Simulation summary

1. AsP, sheet: r2SCAN+D3(BJ)-ATM computed widest band gap in the vicinity of the Fermi level 2.069 eV, computed electronic gap between occupied and empty levels 2.069 eV
2. NiCrF₆ in R3̄: hybrid DFT (HSE06) (remark: doubtful) computed widest band gap in the vicinity of the Fermi level 2.697 eV
3. NaTlO2 in P63/mmc, Pb substituting for Na, 1 in 8: hybrid DFT (HSE06) computed widest band gap in the vicinity of the Fermi level 0.961 eV, computed electronic gap between occupied and empty levels 0.000 eV
4. LaCsTe₂ in R3̄m, neutral vacancy on the Cs sublattice (V_{Cs}), 28-atom supercell: hybrid DFT (HSE06) (remark: doubtful: the run may have ended in a false, metastable or unconverged electronic or spin state) computed widest band gap in the vicinity of the Fermi level 2.399 eV
5. Sn₃Ge₂SiN₈ in R3m, O substituting for N (O_{N}) (site 1 of 4), 1 out of 32: AM05 computed widest band gap in the vicinity of the Fermi level 0.706 eV, computed electronic gap between occupied and empty levels 0.000 eV
6. V₂YbK₃O₈ in P3̄m1: DFT (PBEsol) (remark: doubtful; 4f levels left out) computed widest band gap in the vicinity of the Fermi level 3.771 eV
7. BiSb₅Se₃Te₆ in P3m1, neutral antisite Bi on the Se sublattice (Bi_{Se}) (next to 6 Sb), 45-atom supercell: CAM-B3LYP computed widest band gap in the vicinity of the Fermi level 0.460 eV, computed electronic gap between occupied and empty levels 0.000 eV
8. Sn₂HfBa₃O₉ in P3̄m1, Ge substituting for Sn (Ge_{Sn}), 1 out of 6: hybrid DFT (HSE06) computed widest band gap in the vicinity of the Fermi level 4.249 eV, computed electronic gap between occupied and empty levels 4.249 eV